Simulation summary

At the r²SCAN+rVV10 level, the etch step CH2F2(g) → CH2F (on 1 O and 1 Zn) + F (on 1 Zn), with the surface's Zn-O formed, and Zn-O parted (CH2F2 breaking its C-F bond) on pristine (10$\bar{1}$0) facet of hexagonal wurtzite ZnO (computational cell spanning 1.34 nm² in the surface plane) shows a fluorine–carbon separation in the transition state for the bond that breaks of 1.93 Å and a lower bound for the imaginary wavenumber at the transition state of 412 cm⁻¹. At the r²SCAN+rVV10 level, the etch step CHF3(g) → CF2 (near the surface, with no covalent bond to it) + F (on 1 C) + H (on 1 C) (CHF3 breaking its C-F bond) on clean diamond(100)-(2×1) surface with symmetric dimers (computational cell spanning 1.01 nm² in the surface plane) (remark: other bonds change too; r2SCAN+rVV10's magnetism here may be an artefact) shows a fluorine–carbon separation in the transition state for the bond that breaks of 1.74 Å and a lower bound for the imaginary wavenumber at the transition state of 780 cm⁻¹.